Computed values

* the reaction SiF3* → SiF2* + F* on Si-terminated C49-TiSi2(021) (axes a < c < b): r2SCAN+rVV10//rev-vdW-DF2 (remark: not checked against measurements) reaction energy (each species adsorbed separately) 0.10 eV
* dissociative electron attachment to gas-phase ZnH(vinyl) yielding C$_2$H$_3$⁻ and neutral ZnH: ωB97M-V//ωB97X-D3(BJ) (remark: not checked against measurements) thermochemical threshold energy at 0 K 2.76 eV
* aqueous cleavage of the Si-C bond of Si(OH)3-C≡CH (a cluster model of a low-k film, as made or after a plasma) by F⁻, microsolvated by 3 extra waters, 1 mol/L etchant, associative route, not the most favorable path found: LC-ωPBE-D3(BJ)/SMD//B3LYP-D4 (remark: this method missed its lab check) Gibbs energy barrier at 25 °C (largest rise from the reactants or any minimum reached first) 71.2 kJ/mol
* diamond-cubic Ge (space group Fd-3m), S on Ge's site, with the pure elements as reservoirs: rev-vdW-DF2 with HSE06 band edges (remark: an unsure finite-size correction; not checked against measurements) formation energy with Fermi level in mid gap 1.09 eV, most stable charge with Fermi level in mid gap 0.00 e
* 2nd TS for Si-O cleavage with HF$_2$⁻(aq) as the etching species and the Si(OH)$_3$-OSiH$_3$ cluster standing in for SiO$_2$, 3 further explicit waters, etchant at 1 mol/L, associative path; at this point: Si-O breaks and H transfer: ωB97M-V/SMD//B3LYP-D4 Si-O Wiberg bond order (bond to the leaving group) 0.21, intrinsic atomic orbital charge on the central Si 1.95 e, intrinsic atomic orbital charge on the leaving O -0.89 e
* CH$_3$CH$_2$C(O)CCHCCHCH(a) → CH$_3$CH$_2$C(O)CCHC(a) + C$_2$H$_2$(a) on the molybdenum (110) surface: optB88-vdW//rev-vdW-DF2 (remark: not checked against measurements) reaction energy (each species adsorbed separately) -0.58 eV
* silanol-terminated SiO$_2$(101) in the α-cristobalite structure, α$_{OH}$ = 4.9 OH/nm² (single silanols only), reaction Al-O-H* + Hf(NMe2)4 → Al-O-Hf(NMe2)3* + HNMe2 (next cycle's ligand exchange; following O-H* + AlMe3 → O-AlMe2* + CH4 and then O-AlMe2* + H2O → O-AlMe(OH)* + CH4 and then O-AlMe(OH)* + H2O → O-Al(OH)2* + CH4; the grafted Al is bonded to one O and one OH of the surface), A = 1.63 nm² per surface cell: r2SCAN+rVV10 (remark: this method missed its lab check on barriers; a barrierless path may exist; a higher saddle may lie on the way; a lower path may exist; other bonds change too) activation barrier (from the adsorbed state) 0.65 eV, transition-state energy (relative to the separated reactants) -1.49 eV, reverse barrier (from the adsorbed products) 0.83 eV, overall barrier (largest rise from any state to a later one, desorption included) 1.62 eV
* bare (110) face of NiAl, surface Al atom (bonded to 2 Ni and Al, and to 2 F and Cl of the adsorbate; 1.5 Å above the adsorbate-free surface's top heavy atom) beside reacted ClF3 (split into Cl (on Al and Ni) and 3 × F (on Al)), 1.08 nm⁻² coverage: r2SCAN ΔSCF on r2SCAN+rVV10 geometries (remark: its lab check passed, but had no case like this; other products may be lower) core-level Al 2p3/2 binding-energy shift (relative to the substrate's own line) 1.19 eV, initial-state part of the Al 2p3/2 shift (relative to the substrate's own line) 0.61 eV, final-state (screening) part of the Al 2p3/2 shift (relative to the substrate's own line) 0.58 eV
* a-In-Zn-O (cation ratio In:Zn = 1:2), O atom (bonded to 2 In and 2 Zn; 3.36 Å from the defect) at an O vacancy holding two H (charge +2; as one H on metal and a hydroxyl; the missing O was bonded to 2 In and 2 Zn; nearest metals Zn at 2.0 Å, In at 2.1 Å, In at 2.6 Å, Zn at 3.0 Å and Zn at 3.0 Å): DFT-r2SCAN (remark: not checked against measurements; a learned potential made the glass; without the cell's charged background, about 0.2 eV higher per unit of positive charge; with the core hole its sign may differ) initial-state O 1s binding-energy shift (relative to its element's mean in the defect-free film) 0.49 eV, initial-state O 1s binding-energy shift (relative to the same atom without the defect) 0.36 eV
* Ge–Si bond cleavage in GeH$_2$(OH)-SiH$_3$ (a cluster model of SiGe) by F⁻ in aqueous solution, 3 additional explicit water molecules, 1 M etchant, associative mechanism: ωB97M-V/C-PCM//B3LYP-D4 (remark: this method missed its lab check; no saddle was found, so a constrained structure stands in for it) Gibbs energy of the first transition state relative to the separated reactants (Ge-F forms, 25 °C) 58.9 kJ/mol, Gibbs energy of the second transition state relative to the separated reactants (Ge-Si breaks, 25 °C) 126.5 kJ/mol
* the gas-phase dissociative ionization e⁻ + AlMe(iPr) → AlMe + iPr⁺ + 2 e⁻: r2SCAN-D4//ωB97X-D3(BJ) (remark: not checked against measurements) thermochemical threshold energy at 0 K 8.91 eV
* N_O defect in a-In-Ga-Zn-O with a cation ratio of In:Ga:Zn = 2:1:2, on O site, pre-defect bond distances 1.96 Å to Zn and 2.10/2.18/2.33 Å to In, E$_C$ − E$_F$ = 0, w.r.t. ½N$_2$ and ½O$_2$: DD-PBE0 (remark: a learned potential made the glass; not checked against measurements, and a related check on crystals missed; a single hole may be bound too weakly; one site in one model; may include the glass's own relaxation) formation energy (charge 0) 4.75 eV
* gas-phase reaction Ga(NHMe)3 → GaH(NHMe)2 + HN=CH2: PBE0-D3(BJ) (remark: not checked against measurements) activation enthalpy at 298 K (one step) 193.0 kJ/mol, activation entropy at 298 K and 1 bar (one step) -22 J/(mol K)
* hexagonal SiC (space group P6$_3$mc, No. 186), (0001) slab, 4H polytype, 20.1 Å slab, relaxed in the 1×1 cell, cut between atomic planes 1.89 Å apart, with Si outermost on one side and C on the other: DFT-r2SCAN (remark: may depend on the slab's thickness) work function (on the side cut with Si outermost) 5.21 eV, work function (on the side cut with C outermost) 4.77 eV
* atomic Cl adsorbed on bare Re(0001), coverage 0.95 per nm²: r2SCAN+rVV10 net Bader charge on the adsorbate -0.55 e, work function change on adsorption -0.12 eV, magnitude of the adsorbate's Hirshfeld spin moment 0.00 μB
* gaseous bis(bis(trimethylsilyl)amido)tin (Sn(hmds)2), C atom (bonded to 3 H and Si; one of 12 alike), in the isolated-molecule limit: r2SCAN+rVV10 bond length C-H 1.09 Å, bond length C-Si 1.88 Å